With PET-MAD-S 1.6 (machine-learned potential), we obtain for Hf₂Si₃C₄Ge (R3m) (remark: doubtful: it includes the strain energy of another functional's geometry) a formation energy of -0.1 eV/atom.

Calculations on Ga7P6As (R3m) with GFN1-xTB (tight binding) (remark: without LO-TO splitting) yield a highest Γ-point phonon frequency of 343 cm^-1.